Simulation summary

Mo(110)-(2×1) with 0.5 ML of O in threefold hollow sites, surface Mo atom (bonded to 10 Mo, and to O of the adsorbate; 1.2 Å below the adsorbate-free surface's top heavy atom) beside reacted BuPO3H2 (split into C4H10O3P (on Mo) and H (on O)), coverage 0.55 per nm²
functional: r2SCAN on r2SCAN+rVV10 geometries
remark: other products may be lower
Bader charge on Mo in the ground state: 0.29 e
atoms-in-molecules (AIM) charge on Mo with the core vacancy present and its charge counted: -0.14 e